The reaction CH3* + H* → CH4(g) (recombinative desorption) at two bonded surface atoms (Ga-CH3 and N-H) on biaxially strained GaN(10-10) (+1.5% in plane, otherwise clean) (1.35 nm² supercell) was studied in RPBE//r2SCAN+rVV10 (remark: not checked against measurements), where its overall reaction energy, products separated equals 1.09 eV, its ΔE(ads. products), pre-desorption reaction energy equals 1.19 eV and its desorption energy of the gaseous product equals -0.11 eV.

Within r2SCAN+rVV10, the etch step (*N)2SiF2 + HF(g) + H2O(g) → (*N)SiF3 + *NH + H2O(g) (HF breaking the Si-N back bond, with H2O as the proton's relay; once the site has reacted with 1 HF; the site also has a dative bond to *NH2) on β-Si3N4 (0001) slab with 6.0 surface NH2 and 6.0 surface NH per square nanometer (1.50 nm² supercell) (remark: not checked against measurements; other bonds change too) is found to have a ΔE_rxn (separated reactants → separated products, most favourable site found) of -1.63 eV.

Within rev-vdW-DF2, the reaction H2* → 2 H* on Si-terminated IrSi(011) (axes b < a < c) precovered with 8.9 Cl per nm² (1.57 nm² cell) (remark: not checked against measurements) is found to have a ΔE_rxn (species adsorbed separately) of -1.02 eV.

Within rev-vdW-DF2, splitting of chemisorbed CH3C(CH2)NCHCHN into adsorbed CH2C(CH2)NCHCHN and a hydrogen adatom on Al-terminated NiAl(100) (remark: not checked against measurements) is found to have a ΔE_rxn (species adsorbed separately) of -0.49 eV.

Within optB88-vdW//rev-vdW-DF2, the reaction Hf(N(CH3)2)2* + H* → Hf(N(CH3)2)* + HN(CH3)2* on Hf/N-terminated HfN(100) (remark: this method puts whole depositions too far uphill) is found to have a ΔE_rxn (species adsorbed separately) of 1.85 eV.

Within RPBE//rev-vdW-DF2, the reaction HCOOH* → COOH* + H* on Ir(211) precovered with 1.6 (EtCp) per nm² (1.82 nm² cell) (remark: not checked against measurements) is found to have a ΔE_rxn (species adsorbed separately) of -1.05 eV.

The reaction In-O + HCl → In-Cl + H-O of one molecule with one In-O bond in glassy In2O3 (site-averaged over 2 representative bonds) was studied in rev-vdW-DF2 on r2SCAN+rVV10 geometries (remark: the same calculation in r2SCAN+rVV10 missed its lab check on reaction energies; a learned potential made the glass; the search is unsure in glasses with a metal; at some sites it includes a lasting rearrangement of the glass), where its ΔrE relative to the infinitely separated molecule and glass, negative if exoergic equals 1.66 eV.

SiH4(ad) → SiH3(ad) + H(ad) on Cp/Mo(110) (Cp precoverage 2.3 × 10¹⁴ cm⁻²) (supercell area of 1.75 nm²) was studied in RPBE//rev-vdW-DF2 (remark: not checked against measurements; an adsorbed state may be short-lived; it may split as it lands), where its ΔE_rxn (species adsorbed separately) equals -0.46 eV.

CH3(ad) → CH2(ad) + H(ad) on NiSi(111) (Ni/Si-terminated) with CH3 precoverage 5.2 nm⁻² (supercell area of 1.16 nm²) was studied in r2SCAN+rVV10//rev-vdW-DF2 (remark: not checked against measurements; the layer rearranges into a higher form than its reference, and a lower one may exist), where its ΔE_rxn (species adsorbed separately) equals 0.30 eV.

The reaction Hf-O + NH3 → Hf-NH2 + H-O of one molecule with one Hf-O bond in glassy HfAl2O5 (single site chosen for a low-energy product: bond length 1.96 Å, Hf under attack with 6 O neighbors, departing O with 2 Hf neighbors and a bond angle of 139°) was studied in r2SCAN on r2SCAN+rVV10 geometries (remark: the same calculation in r2SCAN+rVV10 missed its lab check on reaction energies; a learned potential made the glass; other bonds change too; the search is unsure in glasses with a metal), where its ΔrE relative to the infinitely separated molecule and glass, negative if exoergic equals -0.20 eV.

Within rev-vdW-DF2 on r2SCAN+rVV10 geometries, the reaction Si-O + HCl → Si-Cl + H-O of one molecule with one Si-O bond in amorphous Si44O66 (SiOₓ, x = 1.5) (single site chosen for a low-energy product: bond length 1.63 Å, Si under attack with 4 O neighbors, departing O with 2 Si neighbors and a bond angle of 153°) (remark: the same calculation in r2SCAN+rVV10 missed its lab check on reaction energies; the glass is a bond-switching model) is found to have a ΔrE relative to the infinitely separated molecule and glass, negative if exoergic of -0.16 eV.

Within r2SCAN+rVV10//rev-vdW-DF2, the reaction Ti(CH3CH(CH2)O)(CH3CH(CH3)O)* → Ti(CH3CH(CH3)O)* + CH3CH(CH2)O* on Si/Ti-terminated Ti5Si3(0001) (remark: this method puts whole depositions too far uphill; run without spin, with rev-vdW-DF2's change with spin added; the program warned about an electronic state) is found to have a ΔE_rxn (species adsorbed separately) of 0.50 eV.

the reaction Ta(NH3)Cp(CO)* → Ta(NH3)(Cp)* + CO* on N-terminated ε-TaN(10-11) was studied in RPBE//rev-vdW-DF2 (remark: this method puts whole depositions too far uphill), where its ΔE_rxn (species adsorbed separately) equals 0.78 eV.

The reaction OH* + HCOOH → O2CH* + H2O (surface group's replacement) on hydroxylated hexagonal La2O3(0001), with 10.0 OH per nm² (1.20 nm² cell) was studied in HSE06-D3(BJ)//r2SCAN+rVV10 (remark: not checked against measurements; the product isn't quite the equation's), where its energy of the separated products relative to the separated reactants equals -0.93 eV, its E(adsorbed products) − E(separated reactants), before desorption equals -1.33 eV and its desorption energy of the gaseous product equals 0.40 eV.

Within optB88-vdW//rev-vdW-DF2, RhCl(CO)* → RhCl* + CO* on Cl-precovered (4.0 nm⁻²) Al/Rh-terminated RhAl(110) (supercell area of 1.01 nm²) (remark: this method puts whole depositions too far uphill; the layer rearranges into a higher form than its reference, and a lower one may exist) is found to have a ΔE_rxn (species adsorbed separately) of 0.62 eV.

Within r2SCAN+rVV10//rev-vdW-DF2, the elementary step CH3CC* → CH2CC* + H* at the Al/Ru-terminated (110) surface of RuAl (remark: not checked against measurements; the slab's lower magnetic state isn't used) is found to have a ΔE_rxn (species adsorbed separately) of 0.04 eV.

The reaction Si-O + HBr → Si-Br + H-O of one molecule with one Si-O bond in glassy HfSiO4 (single reaction site chosen for low ETS and low E_product, 1.6 Å bond, first shell of attacked Si: 4 O, of leaving O: 2 Si, θ(Si–O–Si) = 130°) was studied in PBE0-D3(BJ) on r2SCAN+rVV10 geometries (remark: the same calculation in r2SCAN+rVV10 missed its lab check on reaction energies; a learned potential made the glass; the search is unsure in glasses with a metal; the attacked bond doesn't fully break), where its ΔrE relative to the infinitely separated molecule and glass, negative if exoergic equals -0.59 eV.

Within r2SCAN+rVV10//rev-vdW-DF2, the CH3CH2I* → CH3CHI* + H* step on an Ru(0001) slab with 3.1 Me-amd per nm² already adsorbed (1.59 nm² cell, Me-amd: N,N'-dimethylacetamidinate) (remark: not checked against measurements) is found to have a ΔE_rxn (species adsorbed separately) of 1.36 eV.

Within optB88-vdW//rev-vdW-DF2, the reaction cyclo[CH2CH2CH2CH2CHCH]* → cyclo[CH2CH2CH2CHCHCH]* + H* on Mo/Si-terminated tetragonal MoSi2(110) (remark: not checked against measurements) is found to have a ΔE_rxn (species adsorbed separately) of 0.38 eV.

Within RPBE//rev-vdW-DF2, the reaction Hf(CH3O)(MeCp)(CH3)* → Hf(MeCp)(CH3)* + CH3O* on Si-terminated HfSi(210) (axes b < c < a) (remark: this method puts whole depositions too far uphill) is found to have a ΔE_rxn (species adsorbed separately) of 0.25 eV.

The reaction W-O + H2O → W-OH + H-O of one molecule with one W-O bond in glassy WO3 (for one representative 1.83 Å W–O bond, attacked W coordinated by 6 O, leaving O by 2 W, W–O–W angle 112°) was studied in r2SCAN+rVV10 (remark: this method missed its lab check on reaction energies; a learned potential made the glass; its cells are open ones, with large voids; the search is unsure in glasses with a metal; the attacked bond doesn't fully break), where its ΔrE relative to the infinitely separated molecule and glass, negative if exoergic equals -0.06 eV.

The etch step Cl(g) → Cl (on the site's own Si), with the surface's Si-Si parted (the first reaction of Cl• near the Si-Si chain bond of (*Si)(*SiH)2SiCl) on Si(110) with one H bonded to every outermost Si atom (1.25 nm² supercell) was studied in RPBE//r2SCAN+rVV10 (remark: not checked against measurements; without the halogen atom's spin-orbit coupling), where its reaction energy from the separated reactants to the product equals -1.37 eV.

Within rev-vdW-DF2, the reaction Al(iPr-amd)(CH3)* → Al(CH3)* + iPr-amd* on Al/Cu-terminated θ-CuAl2(101) (iPr-amd: N,N'-diisopropylacetamidinate) (remark: this method puts whole depositions too far uphill) is found to have a ΔE_rxn (species adsorbed separately) of 0.39 eV.

Within r2SCAN+rVV10, the etch step (*Ge)GeBr3 + HBr(g) → *GeH + GeBr4(g) (HBr breaking the last Ge-Ge back bond; once the site has reacted with 2 HBr) on Ge(100)-(2×1), with one Br on each dimer atom (1.28 nm² cell) (remark: not checked against measurements; includes the strain of a crowded layer; may include the relief of strain in an etched pit) is found to have a ΔE_rxn with reactants and products at infinite separation of -1.01 eV, a reaction energy ΔEr (free reactants to adsorbed products, desorption excluded) of -1.45 eV and a desorption energy of the gas-phase product of 0.43 eV.